Simulation summary

* Ag2TeSe4 in Pbam, V substituting for Te, 1 in 4: r2SCAN+rVV10 (remark: doubtful: it includes the strain energy of another functional's geometry) ΔE$_{sub}$ -2.57 eV